Compound & Space group & Case & Method & Result \\
\hline
Mg$_{2}$Rh$_{2}$IrZn$_{5}$ & P4/mbm & - & r²SCAN & color coordinate L* 72; CIELAB a* -1; b* -2; CIE 1976 a,b chroma 3 \\
Y$_{4}$Ir$_{2}$Ga & R$\bar{3}$m & - & r²SCAN & mean imaginary part of the interband dielectric function from 800 to 2500 nm 30 \\
C$_{7}$H$_{13}$Cl$_{2}$N$_{3}$OPt & P$\bar{1}$ & - & HSE06 & theoretical band gap 4.18 eV \\
CeScCl$_{5}$ & P2$_{1}$/m & - & r²SCAN+U & m$_{e}$*[010] 18 m_0 \\
MnPd$_{6}$Sb$_{2}$ & C2/m & recoil-free γ-ray resonance absorption by antimony-121 & r²SCAN & Sb isomer shift relative to InSb 1.71 mm/s; Sb quadrupole coupling constant 1.72 mm/s; electric field gradient V$_{zz}$ at Sb -3.92 ×10²¹ V/m²; Sb-site field-gradient asymmetry parameter 0.56 \\
Sr$_{5}$BiP$_{2}$ & I4/mcm & - & r²SCAN+rVV10 & electric field gradient V$_{zz}$ at Bi -6.07 ×10²¹ V/m²; Bi-site field-gradient asymmetry parameter 0.00; magnitude of C$_{Q}$(Bi) 61.9 MHz; highest NQR transition frequency for Bi 10.3 MHz; electric field gradient V$_{zz}$ at P -1.82 ×10²¹ V/m²; P-site field-gradient asymmetry parameter 0.26 \\
CsCaSb & P4/nmm & - & r²SCAN with spin–orbit coupling & spin-splitting energy ΔE (VB) 0.00 meV; valence-band spin-splitting coefficient α 0.00 eV Å; conduction band spin-splitting energy 0.00 meV; linear spin-splitting coefficient of the conduction band 0.00 eV Å \\
Ba$_{2}$SnBiSb & Pmmn & - & r²SCAN+rVV10 & density of states at the Fermi energy including spin-orbit interaction 0.41 per eV per atom \\
NiRh$_{2}$ & Immm & - & r²SCAN & local magnetic moment on Ni 0.82 Bohr magnetons; local magnetic moment on Rh 0.48 Bohr magnetons \\
BaMgAgAs2 & I-4m2 & - & r²SCAN & reflectance at a wavelength of 450 nm 35 %; reflectance at a wavelength of 550 nm 34 %; reflectance at a wavelength of 633 nm 31 %; reflectance at a wavelength of 650 nm 30 % \\
Hf$_{12}$In$_{3}$Bi & P4/mmm & - & r²SCAN & real part of the dielectric constant at a wavelength of 633 nm -5.3; ε$_{2}$ at 633 nm 21 \\
CsHf2(PO4)3 & R-3c & - & r²SCAN & occupation n_5p per Cs atom 6.0; occupied Cs 5p band centre relative to the VBM -5.43 eV; occupation n_5d per Hf atom 1.7; occupied Hf 5d band centre relative to the VBM -3.87 eV; occupation n_3p per P atom 1.0; occupied P 3p band centre relative to the VBM -4.99 eV \\
LaNiPt$_{3}$B & P6/mmm & - & r²SCAN & K$_{0}$ 184 GPa \\
CaAu$_{2}$Ge & Pnma & - & r²SCAN & E$_{f}$ -0.58 eV per atom \\
Ta$_{14}$Pt & P4$_{2}$/mnm & - & r²SCAN & density of states at the Fermi energy including spin-orbit interaction 0.70 per eV per atom; spin-orbit-corrected cohesive energy E$_{coh}$ 7.50 eV per atom \\
La2HfFe9 & R-3m & - & r²SCAN & magnetic moment 1.68 μ_B/atom \\